Calculated properties

Na2PdH4 (I4/mmm), temperature: 600, bands: hse06, doping: 21; Boltzmann transport at a constant relaxation time (r²SCAN's bands fitted to HSE06's, with spin-orbit coupling); Seebeck coefficient with 10²¹ holes per cm³ at 600 K from the bands alone: 215 μV/K; conductivity mass with 10²¹ holes per cm³ at 600 K: 2.82 mₑ; complexity factor with 10²¹ holes per cm³ at 600 K: 2.7; peak power factor with holes at 600 K for 10 fs: 45.9 μW/(cm K²); peak power factor with holes at 600 K for 10 fs along the best axis: 79.3 μW/(cm K²); ratio of the best axis's peak power factor with holes at 600 K to the worst axis's at that doping: 2.5